Calculated properties

When Hg_Zn in wurtzite-kesterite Ag2ZnSiS4 (1/4 substitution) is calculated with LDA, the calculated maximum bandgap in the neighbourhood of the Fermi energy is 1.288 eV and the calculated energy separation between the highest filled and lowest empty states is 1.288 eV. When undoped Ag2ZnSiS4 (Pc) is measured, the optical gap is 3.28 eV.
When the L21 MnRu2Ga(110) surface (6.3 Å thick layer) is calculated with PBEsol (remark: not the ground state), the total magnetic moment per atom is 0.68 μB per atom.
When WRh3 (space group P63/mmc) is calculated with PBEsol+DMFT, the maximum long-time d-shell magnetic moment in the paramagnetic phase is 0.078 Bohr magnetons and the largest instantaneous d-electron local moment is 1.278 Bohr magnetons.
We ran r2SCAN on the HfAgGe2(100) surface (space group P4/nmm) (7.7 Å thick layer) and found that its mean nearest-neighbor separation is 2.665 Å, its separation of the film's two opposite outermost atomic planes is 6.281 Å and its minimum interatomic distance is 2.634 Å.